{"compound": "PtGaGe", "space_group": "F-43m, #216", "method": "DFT (PBEsol)", "Debye temperature from elastic constants [K]": 199.6}
{"compound": "NbRuGe", "space_group": "P-6m2, #187", "method": "HSE06 hybrid DFT", "Debye temperature from elastic constants [K]": 430.1}
{"compound": "Mg2HfIn", "space_group": "P4/mmm", "method": "DFT (PBEsol)", "Debye temperature from elastic constants [K]": 314.2}
{"compound": "NiSn2", "space_group": "Fm-3m", "method": "DFT (PBEsol)", "Debye temperature from elastic constants [K]": 253.9}